First-principles data

Sr(H2SO4)(HSO4)2 (space group P-1) by r²SCAN+rVV10 → electron effective mass m* 0.56 m_e